HSE predicts that Sc,P-codoped polar orthorhombic HfO₂ (Pca2₁) with 3.12% Sc and 3.12% P on the cation sites (fully relaxed Hf₃₀ScPO₆₄ supercell, one special quasi-random structure) (remark: not checked against measurements) has a bulk modulus (Voigt–Reuss–Hill average) of 197 GPa and a shear modulus (Voigt–Reuss–Hill average) of 103 GPa.